DFT results

Task: estimate the LC-ωPBE-D3(BJ)/SMD//B3LYP-D4 result for the aqueous oxidation of the Ge-H bond of GeH(GeH3)2-H (a cluster model of germanium) by HO2⁻ (2 further explicit waters, etchant at 1 mol/L, one-step oxidation) (remark: this method missed its lab check).
Answer: ΔG of the reactant complex vs. separated reactants (25 °C) 28.1 kJ/mol, ΔG‡ relative to separated reactants (Ge-O and H-O forming, Ge-H and O-O breaking, 25 °C) 165.1 kJ/mol and product-complex free energy at 25 °C, referenced to the free reactants -333.1 kJ/mol